InAl₂N₃ in Cmc2₁, No. 36 was studied in HSE06+D3, where its E_f equals -1.06 eV/atom. CdSn₂Bi₂ in I4/mmm, No. 139 was studied in r2SCAN, intrinsic part, bands filled at 300 K, where its σSH (r2SCAN, spin ∥ spin current) equals 51 ħ/e S/cm and its spin-Hall conductivity (SHC) at the r²SCAN level equals 151 ħ/e S/cm.